ClErO3Se (Pnma), (001) surface plane, terminated by OCl over Se by DFT (r2SCAN) (remark: 4f levels left out) => filled surface states above valence top 0.84 eV, tensile surface stress averaged over directions 0.7 N/m
Ba2CrO4 (Pnma), (100) surface plane, terminated by Ba over 3 O, Cr and BaO by r2SCAN+U => filled surface states above valence top 0.73 eV, empty surface states below conduction bottom 0.13 eV, tensile surface stress averaged over directions 0.1 N/m
Er3CuSnS7 (P63), (11-20) surface, ending in half a plane of Cu2Sn2S2 over ErS2 by DFT (r2SCAN) (remark: 4f levels left out) => filled surface states above valence top 0.41 eV, tensile surface stress averaged over directions 0.0 N/m
Bi2CaO6 (P-31m), (11-21) surface plane, terminated by half a layer of Bi over O by DFT (r2SCAN) => filled surface states above valence top 0.90 eV, tensile surface stress averaged over directions 2.8 N/m
Li4NpO5 (I4/m), (001) surface plane, terminated by Li4NpO5 over Li4NpO5 by DFT (r2SCAN) => filled surface states above valence top 0.16 eV, empty surface states below conduction bottom 0.37 eV, tensile surface stress averaged over directions 1.1 N/m
Ag2O3Ti (C2/c), (31-1) surface plane, terminated by half a layer of O over half a layer of O and Ag by DFT (r2SCAN) => filled surface states above valence top 0.10 eV, tensile surface stress averaged over directions 0.4 N/m
BeO (P63/m), (10-11) surface, ending in BeO over BeO and BeO by DFT (r2SCAN) => filled surface states above valence top 0.23 eV, empty surface states below conduction bottom 0.44 eV, tensile surface stress averaged over directions -0.9 N/m
Al2S6SiSr (C2/c), (021) surface plane, terminated by Al over AlS4 by r2SCAN+rVV10 => filled surface states above valence top 0.42 eV, tensile surface stress averaged over directions 0.4 N/m
beta-AlGaO3, (001) surface plane, terminated by O over Al by DFT (r2SCAN) => filled surface states above valence top 1.44 eV, tensile surface stress averaged over directions -1.2 N/m
C4H4BrCsN2O3 (P21/c), (111) surface plane, terminated by H over OHBr by r2SCAN+rVV10 => filled surface states above valence top 0.88 eV, tensile surface stress averaged over directions 0.0 N/m
HfS3 (P21/m), (10-1) surface plane, terminated by S over 2 S by r2SCAN+rVV10 => filled surface states above valence top 0.12 eV, tensile surface stress averaged over directions 0.3 N/m
CoCrO6Y2 (P21/c), (11-3) surface plane, terminated by 3 O over O by r2SCAN+U => filled surface states above valence top 0.29 eV, empty surface states below conduction bottom 0.20 eV, tensile surface stress averaged over directions 1.7 N/m
MgZrF6 (Fm-3m), (100) surface, ending in half a plane of F over MgZrF4 by DFT (r2SCAN) => filled surface states above valence top 0.26 eV, tensile surface stress averaged over directions 0.9 N/m
BaO6Sb2 (P-31m), (0001) surface plane, terminated by half a layer of Ba over 3 O by DFT (r2SCAN) => filled surface states above valence top 0.21 eV, tensile surface stress averaged over directions -0.7 N/m
BaCoF5 (P212121), (100) surface, ending in F over F (out of CoF), Ba, Co (out of CoF) and F by r2SCAN+U => filled surface states above valence top 0.48 eV, tensile surface stress averaged over directions 0.1 N/m
N2OSi2 (Cmc21), (110) surface plane, terminated by SiN over O by DFT (r2SCAN) => filled surface states above valence top 0.18 eV, empty surface states below conduction bottom 1.07 eV, tensile surface stress averaged over directions -1.2 N/m
AlCl4Li (P21/c), (010) surface plane, terminated by Li over Cl by DFT (r2SCAN) => filled surface states above valence top 0.41 eV, tensile surface stress averaged over directions 0.0 N/m
CaTi4(PO4)6 (R-3), (0001) surface, ending in Ti over 3 O by DFT (r2SCAN) => filled surface states above valence top 0.22 eV, tensile surface stress averaged over directions -1.5 N/m
orthorhombic AgGaS2, (110) surface plane, terminated by AgS over Ag by DFT (r2SCAN) => filled surface states above valence top 0.41 eV, tensile surface stress averaged over directions -0.4 N/m
Tl2Au2P2Se6 (C2/m), (100) surface, ending in Tl over Se and 2 Se by r2SCAN+rVV10 => filled surface states above valence top 0.11 eV, tensile surface stress averaged over directions 0.1 N/m
scheelite-type AsBiO4, (110) surface plane, terminated by 2 O over BiAs by DFT (r2SCAN) => filled surface states above valence top 0.36 eV, tensile surface stress averaged over directions -1.6 N/m
YPO4 (P21/c), (011) surface, ending in O over O and YP by DFT (r2SCAN) => filled surface states above valence top 0.27 eV, tensile surface stress averaged over directions 1.9 N/m
HfO4V (I41md), (110) surface plane, terminated by O over O and HfV by r2SCAN+U => filled surface states above valence top 0.44 eV, tensile surface stress averaged over directions 0.5 N/m
BiGaO6Sr2 (I4/m), (110) surface plane, terminated by half a layer of Sr2O2 over O by DFT (r2SCAN) => filled surface states above valence top 0.37 eV, tensile surface stress averaged over directions 1.5 N/m
hexagonal GaO3Y (P63cm), (11-20) surface plane, terminated by O over Ga3O5 by DFT (r2SCAN) => filled surface states above valence top 0.37 eV, tensile surface stress averaged over directions 1.3 N/m
BaO9Ti4 (Pmmn), (011) surface plane, terminated by BaO over O by DFT (r2SCAN) => filled surface states above valence top 0.20 eV, tensile surface stress averaged over directions 1.0 N/m
UH12C8O6 (P-1), (111) surface plane, terminated by O (out of CO) over H, C, O, H, HCO, C (out of CO) and H by r2SCAN+rVV10 => filled surface states above valence top 1.63 eV, tensile surface stress averaged over directions 0.5 N/m
BCa2FN2 (Pnma), (210) surface plane, terminated by N over F by DFT (r2SCAN) => filled surface states above valence top 0.15 eV, empty surface states below conduction bottom 0.35 eV, tensile surface stress averaged over directions 0.4 N/m
BBaBiO4 (Pnma), (101) surface plane, terminated by 2 O over O by DFT (r2SCAN) => filled surface states above valence top 0.30 eV, tensile surface stress averaged over directions 0.4 N/m
B5NdNiO10 (P21/c), (10-2) surface plane, terminated by O over Nd by r2SCAN+U (remark: 4f levels left out) => filled surface states above valence top 0.10 eV, empty surface states below conduction bottom 0.17 eV, tensile surface stress averaged over directions 0.6 N/m
AgAlO2 (P63/mmc), (10-10) surface plane, terminated by AgO2 over 2 Al by DFT (r2SCAN) => filled surface states above valence top 0.44 eV, tensile surface stress averaged over directions 2.0 N/m
PrCrTeO6 (P-31c), (10-10) surface, ending in Cr (out of CrTe) over half a plane of O, half a plane of O, Te (out of CrTe) and Pr2O4 by r2SCAN+U (remark: 4f levels left out) => filled surface states above valence top 0.14 eV, empty surface states below conduction bottom 0.90 eV, tensile surface stress averaged over directions -0.2 N/m